Formula; Functional; Density of states within about 0.4 eV of the Fermi energy [states/eV per atom]
Cu3Au-type NbIr₃; HSEsol; 0.254